{"formula": "Ti(CH3)Cl adsorbed on N/Ti-terminated TiN(100)", "xc": "rev-vdW-DF2", "d(Ti–Cl) in the adsorbate [Å]": 2.33}